DFT-PBEsol gives Fe6GaSb in P-6m2, no. 187 (ferromagnetic) a magnetic moment per atom of 1.69 μB per atom.
DFT-PBE gives ScGaN2 in R-3m, no. 166 ((10-10)-plane biaxial strain: +1%) a ΔE vs. the undeformed cell of 2.094 meV atom⁻¹ and a ⟨σ_∥⟩ (tension positive) of 3.162 GPa.
DFT-PBEsol gives Heusler TiCo2Sn in Fm-3m, no. 225 (+2% [110] uniaxial strain, lateral dimensions fixed) a mean NN distance of 2.597 Å, a shortest Sn–X distance (X in the first shell) of 2.605 Å and a largest Sn–ligand distance in the first coordination shell of 2.629 Å.
DFT-PBEsol predicts that In2Ga2As3Sb in R3m, no. 160 (uniaxial [0001] strain of +0.75%) has a mean strain normal to the load axis of -0.187 %.